Calculated properties

Q: What does PET-OMat-S (machine-learned potential) give for Pt2NiRu5 in I4/mmm?
A: The isotropic shear modulus μ (Hill approximation) is 132.1 GPa, the isotropic Young's modulus in the Voigt–Reuss–Hill (VRH) scheme is 340.2 GPa, the second-order elastic constant C11 is 404.2 GPa, the second-order elastic constant C12 is 199.4 GPa, the second-order elastic constant C13 is 206.1 GPa and the second-order elastic constant C33 is 377.4 GPa.

Task: estimate the HSE06 result for orthorhombic lanthanum tantalate.
Answer: theoretical energy gap 4.9 eV

Q: What does r²SCAN give for InGaAl3P5 in Imm2?
A: The low-frequency dielectric constant is 10.

Q: What does PBEsol give for Ba2CN2BrI in Cm (under 1.5 GPa) (remark: without LO-TO splitting)?
A: The highest optical phonon frequency at Γ is 1996 cm⁻¹.